compound  space group  theory  remark  Pugh's ratio B/G  speed of sound (longitudinal) [km s⁻¹]  transverse elastic wave velocity vt [km s⁻¹]  average sound velocity [km s⁻¹]  T_Debye [K]  minimum lattice thermal conductivity [W/mK]
C3H6S4  P2_1/c, monoclinic  r2SCAN+rVV10  -  1.81  3.70  2.09  2.32  302  0.84
Mn2Ni  Pnma, orthorhombic  r2SCAN  metallic, and in good metals electrons carry most of the heat  1.96  5.15  2.84  3.16  401  1.1
Pd3Pt2Cu  P4/mmm, tetragonal  r2SCAN  metallic, and in good metals electrons carry most of the heat  3.36  4.43  2.04  2.30  281  0.80
BiTaS4  C2/m, monoclinic  r2SCAN+rVV10  metallic, and in good metals electrons carry most of the heat  1.44  3.36  2.02  2.23  232  0.50
HfRh2Si2  I4/mmm, tetragonal  r2SCAN  metallic, and in good metals electrons carry most of the heat  2.12  5.93  3.19  3.56  429  1.1
Ba3AlN3  P2_1/c, monoclinic  r2SCAN  -  2.55  4.09  2.07  2.32  256  0.63
IrCuZnGa  I-4m2, tetragonal  r2SCAN  metallic, and in good metals electrons carry most of the heat  3.10  4.66  2.21  2.49  313  0.90
Ba3Cr2WO9  P6_3/mmc, hexagonal  r2SCAN+U  -  1.62  6.02  3.50  3.88  489  1.3